Computed values

HSE06+SOC gives holes in KPF6 [R-3] (remark: The holes are so heavy that they may hop rather than move in bands, which the calculation assumes) a S (900 K, doping 1e+18 cm⁻³) of 882 μV K⁻¹, a S (900 K, doping 1e+19 cm⁻³) of 684 μV K⁻¹, a S (900 K, doping 1e+20 cm⁻³) of 486 μV K⁻¹ and a S (900 K, doping 1e+21 cm⁻³) of 289 μV K⁻¹. HSE06+SOC gives hole carriers in TlSe-type In0.5Ga0.5Te [I4/mcm, No. 140] a S (900 K, doping 1e+18 cm⁻³) of -4 μV K⁻¹, a S (900 K, doping 1e+19 cm⁻³) of 13 μV K⁻¹ and a S (900 K, doping 1e+20 cm⁻³) of 104 μV K⁻¹. r²SCAN+SOC gives electrons in rock-salt ErSb [Fm-3m] (remark: The undoped crystal's own electrons and holes change the coefficient by 10 μV/K or more up to 10²⁰ per cm³ at 300 K, up to 10²¹ at 600 K and up to 10²¹ at 900 K, and the second set's often at heavier doping and lower temperature too. Those values hang on the overlap, and on giving electrons and holes the same relaxation time. r2SCAN can close a real gap. In the DFT code and without spin-orbit coupling, HSE06 gives these bands no gap) a S (900 K, doping 1e+18 cm⁻³) of -18 μV K⁻¹, a S (900 K, doping 1e+19 cm⁻³) of -18 μV K⁻¹, a S (900 K, doping 1e+20 cm⁻³) of -20 μV K⁻¹ and a S (900 K, doping 1e+21 cm⁻³) of -27 μV K⁻¹. r²SCAN+SOC gives holes in NiHg4 [Im-3m] (remark: The undoped crystal's own electrons and holes change the coefficient by 10 μV/K or more up to 10²¹ per cm³ at 300 K, up to 10²¹ at 600 K and up to 10²¹ at 900 K, and the second set's often at heavier doping and lower temperature too. Those values hang on the overlap, and on giving electrons and holes the same relaxation time) a S (900 K, doping 1e+18 cm⁻³) of 5 μV K⁻¹, a S (900 K, doping 1e+19 cm⁻³) of 5 μV K⁻¹, a S (900 K, doping 1e+20 cm⁻³) of 5 μV K⁻¹ and a S (900 K, doping 1e+21 cm⁻³) of 4 μV K⁻¹. HSE06+SOC predicts that hole carriers in CaAl2O4 (monocalcium aluminate) [P21/m, No. 11] has a S (900 K, doping 1e+18 cm⁻³) of 724 μV K⁻¹, a S (900 K, doping 1e+19 cm⁻³) of 526 μV K⁻¹, a S (900 K, doping 1e+20 cm⁻³) of 330 μV K⁻¹ and a S (900 K, doping 1e+21 cm⁻³) of 158 μV K⁻¹. r²SCAN+SOC predicts that hole carriers in Ti3GeO8 [C222, No. 21] has a S (900 K, doping 1e+18 cm⁻³) of 872 μV K⁻¹, a S (900 K, doping 1e+19 cm⁻³) of 674 μV K⁻¹, a S (900 K, doping 1e+20 cm⁻³) of 476 μV K⁻¹ and a S (900 K, doping 1e+21 cm⁻³) of 282 μV K⁻¹. HSE06+SOC gives electrons in the conduction band of CuInZrSeS2 [Cmcm, No. 63] a S (900 K, doping 1e+18 cm⁻³) of -612 μV K⁻¹, a S (900 K, doping 1e+19 cm⁻³) of -541 μV K⁻¹, a S (900 K, doping 1e+20 cm⁻³) of -344 μV K⁻¹ and a S (900 K, doping 1e+21 cm⁻³) of -149 μV K⁻¹. r²SCAN+SOC gives electrons in La3BO3N2 [Pnma] a S (900 K, doping 1e+18 cm⁻³) of -584 μV K⁻¹, a S (900 K, doping 1e+19 cm⁻³) of -387 μV K⁻¹, a S (900 K, doping 1e+20 cm⁻³) of -196 μV K⁻¹ and a S (900 K, doping 1e+21 cm⁻³) of -50 μV K⁻¹. HSE06+SOC gives electrons in the conduction band of Sb3O4F [P21/c, No. 14] a S (900 K, doping 1e+18 cm⁻³) of -715 μV K⁻¹, a S (900 K, doping 1e+19 cm⁻³) of -517 μV K⁻¹, a S (900 K, doping 1e+20 cm⁻³) of -321 μV K⁻¹ and a S (900 K, doping 1e+21 cm⁻³) of -145 μV K⁻¹. r²SCAN+SOC gives hole carriers in AgNbS3 [Cmcm, No. 63] (remark: The undoped crystal's own electrons and holes change the coefficient by 10 μV/K or more up to 10¹⁹ per cm³ at 300 K, up to 10²⁰ at 600 K and up to 10²⁰ at 900 K, and the second set's often at heavier doping and lower temperature too. Those values hang on the overlap, and on giving electrons and holes the same relaxation time. r2SCAN can close a real gap. HSE06 gives these bands a gap of 0.29 eV) a S (900 K, doping 1e+18 cm⁻³) of 26 μV K⁻¹, a S (900 K, doping 1e+19 cm⁻³) of 32 μV K⁻¹, a S (900 K, doping 1e+20 cm⁻³) of 82 μV K⁻¹ and a S (900 K, doping 1e+21 cm⁻³) of 81 μV K⁻¹. r²SCAN+SOC predicts that electrons in the conduction band of TlH2PO4 (thallium dihydrogen phosphate) [P21/c, No. 14] has a S (900 K, doping 1e+18 cm⁻³) of -690 μV K⁻¹, a S (900 K, doping 1e+19 cm⁻³) of -492 μV K⁻¹, a S (900 K, doping 1e+20 cm⁻³) of -294 μV K⁻¹ and a S (900 K, doping 1e+21 cm⁻³) of -111 μV K⁻¹. HSE06+SOC gives electrons in the conduction band of ordered Mg0.5Hg0.5SnP2 [I-4, No. 82] a S (900 K, doping 1e+18 cm⁻³) of -370 μV K⁻¹, a S (900 K, doping 1e+19 cm⁻³) of -192 μV K⁻¹ and a S (900 K, doping 1e+20 cm⁻³) of -115 μV K⁻¹. HSE06+SOC predicts that holes in RbCu2TaTe4 [Ama2] has a S (900 K, doping 1e+18 cm⁻³) of 675 μV K⁻¹, a S (900 K, doping 1e+19 cm⁻³) of 477 μV K⁻¹, a S (900 K, doping 1e+20 cm⁻³) of 283 μV K⁻¹ and a S (900 K, doping 1e+21 cm⁻³) of 112 μV K⁻¹. r²SCAN+SOC gives electrons in the conduction band of SrGa2S4 (strontium thiogallate) [Cccm, No. 66] a S (900 K, doping 1e+18 cm⁻³) of -588 μV K⁻¹, a S (900 K, doping 1e+19 cm⁻³) of -392 μV K⁻¹, a S (900 K, doping 1e+20 cm⁻³) of -215 μV K⁻¹ and a S (900 K, doping 1e+21 cm⁻³) of -85 μV K⁻¹. HSE06+SOC gives electrons in the conduction band of GeIrTe [P21/c, No. 14] a S (900 K, doping 1e+18 cm⁻³) of -749 μV K⁻¹, a S (900 K, doping 1e+19 cm⁻³) of -561 μV K⁻¹, a S (900 K, doping 1e+20 cm⁻³) of -366 μV K⁻¹ and a S (900 K, doping 1e+21 cm⁻³) of -181 μV K⁻¹. r²SCAN+SOC predicts that holes in K2Au2SnS4 [P-1] has a S (900 K, doping 1e+18 cm⁻³) of 676 μV K⁻¹, a S (900 K, doping 1e+19 cm⁻³) of 478 μV K⁻¹, a S (900 K, doping 1e+20 cm⁻³) of 282 μV K⁻¹ and a S (900 K, doping 1e+21 cm⁻³) of 100 μV K⁻¹. HSE06+SOC predicts that electrons in the conduction band of alpha-calcium borohydride [Fddd, No. 70] has a S (900 K, doping 1e+18 cm⁻³) of -586 μV K⁻¹, a S (900 K, doping 1e+19 cm⁻³) of -389 μV K⁻¹, a S (900 K, doping 1e+20 cm⁻³) of -200 μV K⁻¹ and a S (900 K, doping 1e+21 cm⁻³) of -66 μV K⁻¹. HSE06+SOC gives electrons in the conduction band of NASICON-type BaZr4(PO4)6 (remark: The electrons are so heavy that they may hop rather than move in bands, which the calculation assumes) a S (900 K, doping 1e+18 cm⁻³) of -786 μV K⁻¹, a S (900 K, doping 1e+19 cm⁻³) of -588 μV K⁻¹, a S (900 K, doping 1e+20 cm⁻³) of -389 μV K⁻¹ and a S (900 K, doping 1e+21 cm⁻³) of -191 μV K⁻¹. r²SCAN+SOC gives electrons in the conduction band of ZnGa2O4 (zinc gallate) [Imma, No. 74] a S (900 K, doping 1e+18 cm⁻³) of -462 μV K⁻¹, a S (900 K, doping 1e+19 cm⁻³) of -268 μV K⁻¹ and a S (900 K, doping 1e+20 cm⁻³) of -104 μV K⁻¹. r²SCAN+SOC gives electrons in the conduction band of Ba2RuH6 [Fm-3m, No. 225] a S (900 K, doping 1e+18 cm⁻³) of -774 μV K⁻¹, a S (900 K, doping 1e+19 cm⁻³) of -576 μV K⁻¹, a S (900 K, doping 1e+20 cm⁻³) of -378 μV K⁻¹ and a S (900 K, doping 1e+21 cm⁻³) of -179 μV K⁻¹. HSE06+SOC predicts that hole carriers in La2ReO5 [I4/m, No. 87] has a S (900 K, doping 1e+18 cm⁻³) of 795 μV K⁻¹, a S (900 K, doping 1e+19 cm⁻³) of 596 μV K⁻¹, a S (900 K, doping 1e+20 cm⁻³) of 398 μV K⁻¹ and a S (900 K, doping 1e+21 cm⁻³) of 194 μV K⁻¹. r²SCAN+SOC predicts that electrons in the conduction band of BaLu2O4 [Fd-3m, No. 227] has a S (900 K, doping 1e+18 cm⁻³) of -525 μV K⁻¹, a S (900 K, doping 1e+19 cm⁻³) of -328 μV K⁻¹ and a S (900 K, doping 1e+20 cm⁻³) of -149 μV K⁻¹. HSE06+SOC gives hole carriers in Hf2ZrGeO8 [I-42m, No. 121] a S (900 K, doping 1e+18 cm⁻³) of 854 μV K⁻¹, a S (900 K, doping 1e+19 cm⁻³) of 655 μV K⁻¹, a S (900 K, doping 1e+20 cm⁻³) of 457 μV K⁻¹ and a S (900 K, doping 1e+21 cm⁻³) of 262 μV K⁻¹. r²SCAN+SOC gives hole carriers in ZnAu2(CN)8·8H2O [P-1, No. 2] (remark: The holes are so heavy that they may hop rather than move in bands, which the calculation assumes) a S (900 K, doping 1e+18 cm⁻³) of 719 μV K⁻¹, a S (900 K, doping 1e+19 cm⁻³) of 521 μV K⁻¹, a S (900 K, doping 1e+20 cm⁻³) of 320 μV K⁻¹ and a S (900 K, doping 1e+21 cm⁻³) of 103 μV K⁻¹. HSE06+SOC gives electrons in Bi4V2O11 [P-1] a S (900 K, doping 1e+18 cm⁻³) of -720 μV K⁻¹, a S (900 K, doping 1e+19 cm⁻³) of -522 μV K⁻¹, a S (900 K, doping 1e+20 cm⁻³) of -325 μV K⁻¹ and a S (900 K, doping 1e+21 cm⁻³) of -134 μV K⁻¹. r²SCAN+SOC predicts that electrons in the conduction band of triclinic dicalcium phosphate [P1, No. 1] has a S (900 K, doping 1e+18 cm⁻³) of -557 μV K⁻¹, a S (900 K, doping 1e+19 cm⁻³) of -360 μV K⁻¹ and a S (900 K, doping 1e+20 cm⁻³) of -174 μV K⁻¹. HSE06+SOC gives hole carriers in MgS (magnesium sulfide) [R3m, No. 160] a S (900 K, doping 1e+18 cm⁻³) of 796 μV K⁻¹, a S (900 K, doping 1e+19 cm⁻³) of 598 μV K⁻¹, a S (900 K, doping 1e+20 cm⁻³) of 403 μV K⁻¹ and a S (900 K, doping 1e+21 cm⁻³) of 227 μV K⁻¹. HSE06+SOC predicts that electrons in the conduction band of Ga4SiO8 [C2/m, No. 12] has a S (900 K, doping 1e+18 cm⁻³) of -493 μV K⁻¹, a S (900 K, doping 1e+19 cm⁻³) of -298 μV K⁻¹ and a S (900 K, doping 1e+20 cm⁻³) of -124 μV K⁻¹. r²SCAN+SOC predicts that electrons in PbBrCl [Pnma] has a S (900 K, doping 1e+18 cm⁻³) of -783 μV K⁻¹, a S (900 K, doping 1e+19 cm⁻³) of -585 μV K⁻¹, a S (900 K, doping 1e+20 cm⁻³) of -387 μV K⁻¹ and a S (900 K, doping 1e+21 cm⁻³) of -194 μV K⁻¹. HSE06+SOC gives holes in PdGeS [Pca21] a S (900 K, doping 1e+18 cm⁻³) of -108 μV K⁻¹, a S (900 K, doping 1e+19 cm⁻³) of 189 μV K⁻¹, a S (900 K, doping 1e+20 cm⁻³) of 285 μV K⁻¹ and a S (900 K, doping 1e+21 cm⁻³) of 138 μV K⁻¹. HSE06+SOC predicts that electrons in BaSi6ON8 [Imm2] has a S (900 K, doping 1e+18 cm⁻³) of -760 μV K⁻¹, a S (900 K, doping 1e+19 cm⁻³) of -562 μV K⁻¹, a S (900 K, doping 1e+20 cm⁻³) of -364 μV K⁻¹ and a S (900 K, doping 1e+21 cm⁻³) of -172 μV K⁻¹. DFT-HSE06 gives electrons in the conduction band of rhombohedral holmium oxyfluoride a S (900 K, doping 1e+18 cm⁻³) of -755 μV K⁻¹, a S (900 K, doping 1e+19 cm⁻³) of -556 μV K⁻¹, a S (900 K, doping 1e+20 cm⁻³) of -358 μV K⁻¹ and a S (900 K, doping 1e+21 cm⁻³) of -162 μV K⁻¹.